Computed values

Crystal & Case & Theory & Remark & Result \\
\hline
bare Si(111), with adatoms and rest atoms (2×2) & one impact of a neutral 25 eV Ar atom, incident along the normal, on a line that passes 1.28 Å from Si 1.3 Å below the top and 1.35 Å from Si 1.8 Å below the top, slab at 0 K, depths below the host's highest atom, negative above it & r2SCAN molecular dynamics & one trajectory, not a mean & gain in potential energy (at 1.2 fs) -0.02 eV; gain in potential energy (at 7.1 fs) 0.10 eV; gain in potential energy (at 13 fs) 0.79 eV; gain in potential energy (at 19.2 fs) 3.21 eV; gain in potential energy (at 25.9 fs) 8.82 eV; gain in potential energy (at 27.4 fs) 9.82 eV \\
Cl-modified hydroxylated m-HfO$_2$($\bar{1}$11) (2.3 terminal + 2.3 bridging OH/nm², 3.1 OH/nm² replaced by Cl) & recoil ejection of HfCl from the surface, kick along the outward normal to the group HfCl as a whole with ligands that it shared with its neighbours, which has 6 Hf-O, 1 Hf-Cl and 1 Cl-Hf bonds to the surface and whose Hf lies 2.51 Å below the highest atom, 1.31 nm² cell at 0 K, one trajectory after a recoil of 24.47 eV & r2SCAN molecular dynamics & - & gain in potential energy (at 95.8 fs) 9.84 eV; gain in potential energy (at 115.3 fs) 12.64 eV; gain in potential energy (at 137.8 fs) 14.15 eV; gain in potential energy (at 161.8 fs) 14.87 eV; gain in potential energy (at 187.3 fs) 16.00 eV; gain in potential energy (at 214.3 fs) 16.46 eV \\
α-quartz SiO$_2$(0001) with 9.7 geminal silanols per nm², after adding 2.8 HCl per nm² & one impact of a neutral 25 eV Ar atom, incident along the normal, on a line that passes 1.88 Å from Cl 2.1 Å above the top and 0.48 Å from H 0.6 Å above the top, slab at 0 K, depths below the host's highest atom, negative above it & r2SCAN molecular dynamics & the total energy wasn't well conserved; one trajectory, not a mean & gain in potential energy (at 1.2 fs) -0.01 eV; gain in potential energy (at 7.1 fs) 0.03 eV; gain in potential energy (at 13 fs) 0.39 eV; gain in potential energy (at 19 fs) 1.68 eV; gain in potential energy (at 25.1 fs) 3.19 eV; gain in potential energy (at 31.5 fs) 3.21 eV \\
bare TiN(100) & one impact of a neutral 50 eV Ar atom, incident along the normal, on a line that passes 0.63 Å from N at the top and 1.49 Å from Ti 0.2 Å below the top, slab at 0 K, depths below the host's highest atom, negative above it & r2SCAN molecular dynamics & one trajectory, not a mean & gain in potential energy (at 245.9 fs) 14.92 eV; gain in potential energy (at 370.6 fs) 10.90 eV \\
free sheet of graphene & one impact of a neutral 25 eV Ar atom, incident along the normal, aimed at a point 0.1 Å from the middle of the widest gap between the top atoms, on a line that passes 1.32 Å from C at the top and 1.36 Å from C at the top, slab at 0 K, depths below the host's highest atom, negative above it & r2SCAN molecular dynamics & one trajectory, not a mean & gain in potential energy (at 71.4 fs) 9.71 eV; gain in potential energy (at 113 fs) 11.08 eV \\
Si$_{0.5}$Ge$_{0.5}$(100)-(2 × 1) with singly H-capped dimer atoms and 1.6 × 10¹⁴ cm⁻² of added O & recoil ejection of SiHO from the surface, kick along the outward normal to the group SiHO as a whole with ligands that it shared with its neighbours, which has 2 Si-Ge and 1 O-Si bonds to the surface and whose Si lies 1.36 Å below the highest atom, 1.22 nm² cell at 0 K, one trajectory after a recoil of 10.34 eV & r2SCAN molecular dynamics & - & gain in potential energy (at 8.19 fs) 1.73 eV; gain in potential energy (at 17.11 fs) 4.06 eV; gain in potential energy (at 29.11 fs) 5.93 eV; gain in potential energy (at 42.61 fs) 6.52 eV; gain in potential energy (at 57.61 fs) 6.79 eV; gain in potential energy (at 74.11 fs) 7.01 eV \\
fluorinated wurtzite ZnO(0001), with 5.6 bridging F per nm² & recoil ejection of O from the surface, kick along the outward normal to the O atom, which has 4 O-Zn bonds to the surface and lies 1.69 Å below the highest atom, 1.08 nm² cell at 0 K, one trajectory after a recoil of 8.959 eV & r2SCAN molecular dynamics & - & gain in potential energy (at 5.26 fs) 0.72 eV; gain in potential energy (at 10.82 fs) 1.89 eV; gain in potential energy (at 15.9 fs) 3.14 eV; gain in potential energy (at 23.02 fs) 4.81 eV; gain in potential energy (at 32.09 fs) 6.25 eV; gain in potential energy (at 43.14 fs) 6.75 eV \\
initially bare Mo(110), then modified (added N: 4.8 per nm²) & recoil ejection of N from the surface, kick along the outward normal to the N atom, which has 3 N-Mo bonds to the surface and is outermost, 0.84 nm² cell at 0 K, one trajectory after a recoil of 7.613 eV & r2SCAN molecular dynamics & - & gain in potential energy (at 5.48 fs) 1.93 eV; gain in potential energy (at 12.61 fs) 5.11 eV; gain in potential energy (at 23.8 fs) 6.38 eV; gain in potential energy (at 39.74 fs) 6.82 eV; gain in potential energy (at 59.39 fs) 7.00 eV \\
clean monoclinic ZrO$_2$($\bar{1}$11) surface & recoil ejection of O from the surface, kick 25° from the outward normal at a random open azimuth to the O atom, which has 2 O-Zr bonds to the surface and is outermost, 1.33 nm² cell at 0 K, one trajectory after a recoil of 13.18 eV & r2SCAN molecular dynamics & - & gain in potential energy (at 5.11 fs) 1.76 eV; gain in potential energy (at 9.92 fs) 3.98 eV; gain in potential energy (at 16.31 fs) 5.85 eV; gain in potential energy (at 23.44 fs) 6.92 eV; gain in potential energy (at 32.38 fs) 7.76 eV; gain in potential energy (at 44.7 fs) 8.57 eV \\
rearranged amorphous Si$_3$N$_4$ with F and NH & one impact of a neutral 25 eV Ne atom, incident along the normal, aimed at a point 0.1 Å from the highest Si atom, on a line that passes 0.69 Å from F 0.6 Å above the top and 0.10 Å from Si 0.8 Å below the top, slab at 0 K, depths below the host's highest atom, negative above it & r2SCAN molecular dynamics & one trajectory, not a mean; a learned potential made the glass & gain in potential energy (at 31.6 fs) 10.57 eV; gain in potential energy (at 40.6 fs) 8.73 eV; gain in potential energy (at 49.6 fs) 10.77 eV; gain in potential energy (at 64.6 fs) 14.84 eV; gain in potential energy (at 87.1 fs) 17.26 eV; gain in potential energy (at 127.6 fs) 12.66 eV \\
GaN(0001) with θ(F) = 3/4 ML, 1 ML being one per top Ga & recoil ejection of Ga from the surface, kick along the outward normal to the Ga atom, which has 3 Ga-N and 2 Ga-F bonds to the surface and lies 1.78 Å below the highest atom, 1.05 nm² cell at 0 K, one trajectory after a recoil of 15.05 eV & r2SCAN molecular dynamics & - & gain in potential energy (at 8.36 fs) 1.22 eV; gain in potential energy (at 17.52 fs) 3.76 eV; gain in potential energy (at 26.14 fs) 5.29 eV; gain in potential energy (at 37.35 fs) 6.03 eV; gain in potential energy (at 49.13 fs) 6.44 eV; gain in potential energy (at 59.23 fs) 7.49 eV \\
hydroxylated α-Al2O3(0001), with 15.3 bridging OH per nm², then modified (added HF: 0.7 per nm²) & recoil ejection of F from the surface, kick along the outward normal to the F atom, which has 2 F-Al bonds to the surface and lies 3.22 Å below the highest atom, 1.37 nm² cell at 0 K, one trajectory after a recoil of 9.583 eV & r2SCAN molecular dynamics & - & gain in potential energy (at 5.55 fs) 0.91 eV; gain in potential energy (at 11.52 fs) 2.20 eV; gain in potential energy (at 16.9 fs) 2.99 eV; gain in potential energy (at 23.86 fs) 3.78 eV; gain in potential energy (at 30.07 fs) 4.28 eV; gain in potential energy (at 37.98 fs) 4.73 eV \\
tungsten (110) (clean starting surface, added hydrogen coverage 3.5 nm⁻²) & recoil ejection of WH from the surface, kick along the outward normal to the group WH as a whole with ligands that it shared with its neighbours, which has 10 W-W and 2 H-W bonds to the surface and whose W lies 1.06 Å below the highest atom, 0.85 nm² cell at 0 K, one trajectory after a recoil of 10.88 eV & r2SCAN molecular dynamics & - & gain in potential energy (at 16.19 fs) 1.18 eV; gain in potential energy (at 31.59 fs) 2.64 eV; gain in potential energy (at 51.39 fs) 4.46 eV; gain in potential energy (at 71.19 fs) 6.19 eV; gain in potential energy (at 97.04 fs) 7.74 eV; gain in potential energy (at 131.55 fs) 9.05 eV \\
bare (100) face of Pt & recoil ejection of Pt from the surface, kick along the outward normal to the Pt atom, which has 8 Pt-Pt bonds to the surface and is outermost, 1.23 nm² cell at 0 K, one trajectory after a recoil of 7.418 eV & r2SCAN molecular dynamics & - & gain in potential energy (at 214.26 fs) 6.38 eV; gain in potential energy (at 286.26 fs) 6.26 eV \\
bare CoSi2(111), ending in a Si-Co-Si trilayer & recoil ejection of Si from the surface, kick along the outward normal to the Si atom, which has 3 Si-Si and 3 Si-Co bonds to the surface and is outermost, 1.10 nm² cell at 0 K, one trajectory after a recoil of 6.962 eV & r2SCAN molecular dynamics & - & gain in potential energy (at 89.27 fs) 6.27 eV; gain in potential energy (at 121.07 fs) 6.59 eV \\
uncovered In$_{0.5}$Ga$_{0.5}$As(110) substrate & recoil ejection of As from the surface, kick 25° from the outward normal at a random open azimuth to the As atom, which has 2 As-In and 1 As-Ga bonds to the surface and is outermost, 1.46 nm² cell at 0 K, one trajectory after a recoil of 7.719 eV & r2SCAN molecular dynamics & - & gain in potential energy (at 13.31 fs) 0.90 eV; gain in potential energy (at 26.93 fs) 2.53 eV; gain in potential energy (at 46.17 fs) 4.12 eV; gain in potential energy (at 65.87 fs) 4.44 eV; gain in potential energy (at 91.4 fs) 4.73 eV; gain in potential energy (at 119.95 fs) 5.06 eV \\